We ran HSE06+D3(BJ) on a sheet of Ga2SeS (space group Pm) (1 layer) (remark: doubtful) and found that its hole mass (harmonic mean over directions) is 3.000 m_e.
We ran DFT-PBEsol on Ga2IrV4Zr (space group #139) and found that its density of states within about 0.4 eV of the Fermi level is 1.106 states/eV per atom and its energy of mixing from Zr5IrGa2 and V5IrGa2 in the I4/mmm structure is 85.68 meV/atom.